{"formula": "monoclinic ScZr2C3", "sg": "C2/m", "xc": "r2SCAN", "bulk modulus B0 [GPa]": 204}
{"formula": "Sc2Ti3B2C4", "sg": "P63/mmc", "xc": "r2SCAN", "bulk modulus B0 [GPa]": 218}